Y₄MnOSe₆ (No. 186), V_Y⁰, Wyckoff position 2b at (1/3, 2/3, 0), in the Y-rich limit | r2SCAN | unrelaxed formation energy: 8.29 eV
rock-salt sodium hydride, (110) face, top layer NaH, then NaH, from the bulk band edges | HSE06 | ionization potential: 5.08 eV
ordered Cd₀.₅Zn₀.₅S (No. 26), V_S⁰, 2b site (0.5, 0.35, 0.85), under S-rich conditions | r2SCAN | formation energy: 3.01 eV
CuGaGeTe₄ (No. 82), (001) face, top layer Ga, then 2 Te, from the bulk band edges | HSE06 | electron affinity: 4.29 eV
cadmium oxide (CdO) (No. 225), Liᵢ | r2SCAN with HSE06 band edges | transition level above valence band (+1/0): 0.89 eV | transition level below conduction band (+1/0): 0.01 eV
wurtz-kesterite Ag₂ZnSiS₄, Al_Zn, defect formation energy minimized over growth conditions | r2SCAN with HSE06 band edges | formation energy with Fermi level at valence band top (charge +1): -0.88 eV | formation energy with Fermi level at valence band top (charge -1): 4.60 eV
Ag₂HgGeS₄ (No. 121), Hᵢ | HSE06 | transition level above valence band (+1/0): 1.22 eV | transition level below conduction band (+1/0): 0.01 eV
Sc₀.₅Mn₀.₅B₂ (No. 191), substitutionally disordered alloy | r2SCAN | mean nearest neighbour distances (Sc–B): 2.45 Å | mean nearest neighbour distances (Mn–B): 2.42 Å
K₂PtTe₂ (No. 71), (010) face, top layer Te, then K₂Pt, from the bulk band edges | r2SCAN+rVV10 | ionization potential: 4.90 eV
SrCr₂(P₂O₇)₂ (No. 2), (1̄12) face, top layer O, then a half-occupied layer of O and O | r2SCAN+U | outer atoms move out from slab middle (O): 0.45 Å
Gd11Y5O24 (C2), (21-1) surface, ending in 3 O over 3 O, 3 O, 3 O and 6 Gd, from the bulk band edges | HSE06 | electron affinity: 1.38 eV
Sr₃CaHf₄O₁₂ (No. 6), Li_Ca | r2SCAN with HSE06 band edges | unpaired electrons (charge +1): 0.00 | unpaired electrons (charge 0): 1 | unpaired electrons (charge -1): 0.00
α-magnesium arsenide, O_As, crystallographic site 24d, x/a = 0.27, y/b = 0, z/c = 0.25 | r2SCAN with HSE06 band edges | emission width at 300 K (hole capture at charge 0): 0.44 eV
SrZn2F6 (C2/m), (110) surface, ending in F over F and Zn | r2SCAN | outer atoms move out from slab middle (F): -0.08 Å
silver copper indium sulfide (AgCuIn2S4) (I-42m), holmium on the silver site, in the growth that favours it most | r2SCAN with HSE06 band edges (remark: further charges may be stable) | formation energy with Fermi level at valence band top (charge +2): 0.46 eV | formation energy with Fermi level at valence band top (charge +1): 1.48 eV | formation energy with Fermi level at valence band top (charge 0): 2.55 eV
PrRh₃B (No. 221), (111) face, top layer B, then PrRh₃ | r2SCAN | work function: 4.40 eV